{"formula": "Cl-modified Ge(100) (12.5 Cl atoms/nm² added to the clean p(2×2) buckled-dimer surface)", "case": "recoil ejection of Cl from the surface, PKA: outermost Cl with 1 Cl–Ge bond to the surface, direction: outward normal, cell: 1.28 nm², temperature: 0 K", "xc": "r2SCAN", "pre-kick Cl-Ge surface-attachment bond length [Å]": 2.15, "q(Cl) of the kicked atom (Bader partitioning, before recoil) [e]": -0.48}